When elpasolite Cs2NaLaF6 is calculated with r2SCAN shifted to the HSE06 gap, the photon energy hν at the 10 per micron onset of direct absorption is 9.39 eV, the α_direct at λ = 589 nm is 0.00 per μm and the ideal PCE at 0.5 μm absorber thickness (direct transitions only) is 0.0 %.
When Cs2SrMgI6 (space group Fm-3m) is calculated with r2SCAN+rVV10 shifted to the HSE06 gap, the photon energy hν at the 10 per micron onset of direct absorption is 5.10 eV, the α_direct at λ = 589 nm is 0.00 per μm and the ideal PCE at 0.5 μm absorber thickness (direct transitions only) is 0.0 %.
When ReO3-type aluminium fluoride is calculated with r2SCAN shifted to the HSE06 gap, the photon energy hν at the 10 per micron onset of direct absorption is 11.26 eV, the α_direct at λ = 589 nm is 0.00 per μm and the ideal PCE at 0.5 μm absorber thickness (direct transitions only) is 0.0 %.
When Ra2MgNpO6 (space group Fm-3m) is calculated with r2SCAN shifted to the HSE06 gap, the photon energy hν at the 10 per micron onset of direct absorption is 4.60 eV, the α_direct at λ = 589 nm is 0.00 per μm and the ideal PCE at 0.5 μm absorber thickness (direct transitions only) is 0.0 %.
When K2CdVCl6 (space group Fm-3m) is calculated with r2SCAN+U+rVV10 shifted to the HSE06 gap, the photon energy hν at the 10 per micron onset of direct absorption is 5.85 eV, the α_direct at λ = 589 nm is 0.00 per μm and the ideal PCE at 0.5 μm absorber thickness (direct transitions only) is 0.1 %.
When Cs2TlCeF6 (space group Fm-3m) is calculated with r2SCAN+U shifted to the HSE06 gap, the photon energy hν at the 10 per micron onset of direct absorption is 6.81 eV, the α_direct at λ = 589 nm is 0.00 per μm and the ideal PCE at 0.5 μm absorber thickness (direct transitions only) is 0.0 %.
When CsCl-type CsI (space group Pm-3m) is calculated with r2SCAN+rVV10 shifted to the HSE06 gap, the photon energy hν at the 10 per micron onset of direct absorption is 5.32 eV, the α_direct at λ = 589 nm is 0.00 per μm and the ideal PCE at 0.5 μm absorber thickness (direct transitions only) is 0.0 %.
We ran r2SCAN+U shifted to the HSE06 gap on TlUO3 (space group Pm-3m) and found that its photon energy hν at the 10 per micron onset of direct absorption is 4.92 eV, its α_direct at λ = 589 nm is 0.00 per μm and its ideal PCE at 0.5 μm absorber thickness (direct transitions only) is 0.1 %.
We ran r2SCAN shifted to the HSE06 gap on cadmium hexafluorozirconate (space group Fm-3m) and found that its photon energy hν at the 10 per micron onset of direct absorption is 8.96 eV, its α_direct at λ = 589 nm is 0.00 per μm and its ideal PCE at 0.5 μm absorber thickness (direct transitions only) is 0.0 %.
We ran r2SCAN+rVV10 shifted to the HSE06 gap on ordered FrBr0.75Cl0.25 (space group Pm-3m) and found that its photon energy hν at the 10 per micron onset of direct absorption is 6.04 eV, its α_direct at λ = 589 nm is 0.00 per μm and its ideal PCE at 0.5 μm absorber thickness (direct transitions only) is 0.0 %.
We ran r2SCAN shifted to the HSE06 gap on RbEu3F10 (space group Fm-3m) and found that its photon energy hν at the 10 per micron onset of direct absorption is 5.14 eV, its α_direct at λ = 589 nm is 0.00 per μm and its ideal PCE at 0.5 μm absorber thickness (direct transitions only) is 0.0 %.
We ran r2SCAN shifted to the HSE06 gap on Rb4PbMg3F12 (space group Im-3m) and found that its photon energy hν at the 10 per micron onset of direct absorption is 7.06 eV, its α_direct at λ = 589 nm is 0.00 per μm and its ideal PCE at 0.5 μm absorber thickness (direct transitions only) is 0.0 %.